[r2SCAN+rVV10] triclinic ordered GeSe₀.₂₅S₀.₇₅ (P1̄, triclinic), Ni-on-Ge substitution (NiGe), ordered alloy, Wyckoff position 2i, coordinated by 3 S at an average distance of 2.44 Å: shortest Ni–S separation, defect charge 0 = 2.23 angstrom, magnitude of the Ni displacement from its lattice site for defect charge 0 = 0.49 angstrom, shortest Ni–S separation, defect charge -1 = 2.17 angstrom, magnitude of the Ni displacement from its lattice site for defect charge -1 = 0.95 angstrom, shortest Ni–S separation, defect charge -2 = 2.13 angstrom, magnitude of the Ni displacement from its lattice site for defect charge -2 = 1.32 angstrom